| compound | space group | case | method | remark | result |
|---|---|---|---|---|---|
| CuMnZr2 | P4/mmm | substitutional rhenium on the manganese site, site fraction 1/8 | GGA-PBEsol | - | density of states within about 0.4 eV of the Fermi level 0.896 states/eV per atom |
| Ti2Ag | I4/mmm | Sb substituting for Ti, 1 in 18 | vdW-DF-cx | - | density of states within about 0.4 eV of the Fermi level 0.844 states/eV per atom |
| W2C | P-31m | - | rev-vdW-DF2 | - | density of states within about 0.4 eV of the Fermi level 0.557 states/eV per atom |
| Ag7Cu | P-1 | - | r²SCAN+SOC | doubtful: the k-mesh, or the interpolation on it, may be too coarse | density of states within about 0.4 eV of the Fermi level 0.237 states/eV per atom |
| MoTi2Zn2Zr | Cmmm | - | AM05 | - | density of states within about 0.4 eV of the Fermi level 0.809 states/eV per atom; energy of mixing from Ti3MoZn2 and Zr3MoZn2 in the Cmmm structure 38.13 meV/atom |
| Au5Pd | P2/m | - | r²SCAN | - | density of states within about 0.4 eV of the Fermi level 0.280 states/eV per atom |
| Cd4SeSnTe4 | Fmmm | - | GGA-PBEsol | - | density of states within about 0.4 eV of the Fermi level 0.303 states/eV per atom |
| LaYSeS | R3m | Sc substituting for Y, 1 in 7 | r²SCAN+SOC | - | density of states within about 0.4 eV of the Fermi level 0.446 states/eV per atom |
| CaGe2Pt4 | P42/mnm | - | HSE | - | density of states within about 0.4 eV of the Fermi level 0.333 states/eV per atom |
| BeCdP4Si2 | Ama2 | - | GGA-PBEsol | - | density of states within about 0.4 eV of the Fermi level 0.157 states/eV per atom |
| Al2CoMn | Fm-3m | - | r²SCAN | - | density of states within about 0.4 eV of the Fermi level 0.431 states/eV per atom; spin polarisation near the Fermi level -19.94 %; largest spin moment on one atom 3.515 μB |
| BaBiP2Pd4 | P4/mmm | neutral antisite palladium on the phosphorus sublattice, cell size N_atoms = 32 | GGA-PBEsol | - | density of states within about 0.4 eV of the Fermi level 0.613 states/eV per atom |
| CuNiP2Sr | I-4m2 | - | HSE | - | density of states within about 0.4 eV of the Fermi level 0.234 states/eV per atom |
| In7Sn3 | P63mc | substitutional lead on the indium site (6-fold site), site fraction 1/28 | BEEF-vdW | - | density of states within about 0.4 eV of the Fermi level 0.512 states/eV per atom |
| La7Pt4Ru | Cm | substitutional nickel on the platinum site (site 4 of 4), site fraction 1/12 | r²SCAN | - | density of states within about 0.4 eV of the Fermi level 0.730 states/eV per atom |
| Ga3In2NiY3 | P31m | - | LDA | - | density of states within about 0.4 eV of the Fermi level 0.428 states/eV per atom |
| MgS2Sn | Pmmm | - | r²SCAN | - | density of states within about 0.4 eV of the Fermi level 0.048 states/eV per atom |
| Ti4NiCu | P4/mmm | Mn substituting for Ni, 1 in 4 | r²SCAN+rVV10 | - | density of states within about 0.4 eV of the Fermi level 0.763 states/eV per atom |
| Pd6SbV | P4/mmm | neutral interstitial carbon atom, cell size N_atoms = 32 | BEEF-vdW | - | density of states within about 0.4 eV of the Fermi level 0.758 states/eV per atom; spin polarisation near the Fermi level 36.27 %; net spin moment of the cell 5.713 μB; largest spin moment on one atom 1.636 μB |
| Hf4NiSn | P4/mcc | - | HSE | - | density of states within about 0.4 eV of the Fermi level 0.722 states/eV per atom |
| MnP-type WP | Pnma | Pb substituting for W, 1 in 16 | r²SCAN+rVV10 | - | density of states within about 0.4 eV of the Fermi level 0.480 states/eV per atom |
| AgAu3Ga4Sr2 | P-4m2 | neutral gold vacancy (5-fold site), cell size N_atoms = 30 | TM | - | density of states within about 0.4 eV of the Fermi level 0.470 states/eV per atom |
| AlCo2Ni | P4/mmm | - | r²SCAN | - | density of states within about 0.4 eV of the Fermi level 0.702 states/eV per atom; spin polarisation near the Fermi level -60.82 %; largest spin moment on one atom 1.681 μB |
| AlNi5SSe | Cmcm | - | rev-vdW-DF2 | - | density of states within about 0.4 eV of the Fermi level 0.572 states/eV per atom; energy of mixing from Ni5AlSe2 and Ni5AlS2 in the I4/mmm structure -0.776 meV/atom |